Calculated properties

[r²SCAN+rVV10] silicon oxycarbide (amorphous, 9 at% C, 0 at% H, model formula Si42C10O64), reaction Si-O + HF → Si-F + H-O of one molecule with one Si-O bond, once the molecule has reacted with one 1.7 Å bond chosen for a low TS, where the attacked Si had bonds to 3 O and 1 C, and the leaving O to 2 Si with a bond angle of 125° (remark: the glass is a bond-switching model): distance from the attacked Si to the leaving O = 3.21 Å, distance from the attacked Si to the molecule's F = 1.60 Å, distance from the molecule's F to the transferred H = 2.35 Å, distance from the leaving O to the transferred H = 0.97 Å
[HSE] c-indium oxide, defect pair of a substitutional N impurity at the O site and a substitutional N impurity at the O site, charge +1, spin 1/2, about C2 symmetry, nucleus: O with 4 In at 2.11 to 2.24 Å, 2.92 Å from the atom with the most spin, mean of 2 alike (remark: rough, as it's sensitive to the k-mesh): principal ¹⁷O hyperfine value (smallest in size) = -0.39 MHz, principal ¹⁷O hyperfine value (middle in size) = 3.04 MHz, principal ¹⁷O hyperfine value (largest in size) = 3.59 MHz, core-polarization part of the isotropic ¹⁷O hyperfine coupling = 0.92 MHz
[scalar-relativistic r²SCAN] helium–silicon neutral-atom pair in isolation, spin-polarized (unrestricted), lowest state found: net number of unpaired spins (2 Å apart) = 2, net number of unpaired spins (2.2 Å apart) = 2, net number of unpaired spins (2.4 Å apart) = 2, net number of unpaired spins (2.6 Å apart) = 2
[r²SCAN+rVV10] disordered RuO2 adlayer on Ru(0001) with surface OH coverage of 3.8 per nm² (model of native RuOx on Ru), reaction O-H* + HfCl4 → O-HfCl3* + HCl, slab cell with a surface area of 1.57 nm² (remark: one patch of a glass that a learned potential made): length of the new Hf-O bond in the product = 2.01 Å
[HSE] β-Ga2O3 (C2/m), C on O's site next to C on O's site, charge -1, spin 1/2, on the O site with 3 Ga at a mean 1.87 Å and the O site with 3 Ga at a mean 1.87 Å, about C2h symmetry, nucleus: Ga with 3 O at 1.85 to 1.87 Å and 1 C at 1.99 Å, 1.99 Å from the atom with the most spin, mean of 4 alike: quadrupole coupling eQVzz/h of ⁶⁹Ga = -21.9 MHz, field-gradient asymmetry η = 0.56, net spin on the atom (in its Voronoi cell) = 0.067 electrons, net s spin on the atom (in its PAW sphere) = 0.029 electrons, net p spin on the atom (in its PAW sphere) = 0.042 electrons, net d spin on the atom (in its PAW sphere) = 0.008 electrons
[HSE06 on r²SCAN geometries] amorphous indium gallium oxide with an atomic In:Ga ratio of 3:1, In atom (neighbours O at 2.04, 2.06, 2.12, 2.19 and 2.32 Å; nearest metal In at 3.26 Å; 6.12 Å from the defect) at an O vacancy holding one H (charge 0; as H on metal; the missing O was bonded to 2 In and 2 Ga; nearest metals Ga at 2.0 Å, In at 2.3 Å, Ga at 2.4 Å, In at 2.4 Å and Ga at 3.4 Å) (remark: a learned potential made the glass; it may ionize in a larger cell; this form is never the stable one in HSE06): net s spin on the atom (in its PAW sphere) = 0.004 electrons, net p spin on the atom (in its PAW sphere) = 0.002 electrons, net d spin on the atom (in its PAW sphere) = 0.001 electrons
[DD-RSH-CAM] molybdenite (molybdenum disulfide) (P63/mmc), substitutional Cr impurity at the Mo site (remark: less sure for a partly filled d or f shell; this method missed its lab check): transition level above valence band (0/-1) = 0.77 eV, transition level below conduction band (0/-1) = 0.69 eV
[r²SCAN+rVV10] hydroxylated wurtzite ZnO(0001) (5.6 bridging OH nm⁻²), reaction O-H* + SnMe4 → O-SnMe3* + CH4 (first ligand exchange), lateral cell area of 1.08 nm² (remark: not checked against measurements; the polar slab has an unscreened field): adsorption energy before reaction (negative if bound) = -0.65 eV, reaction energy (from the separated reactants to the separated products) = -0.98 eV, reaction energy (from the separated reactants to the separated products, at the best site found) = -1.08 eV, reaction energy (from the separated reactants to the adsorbed products, before desorption) = -1.26 eV, desorption energy of the gaseous product = 0.28 eV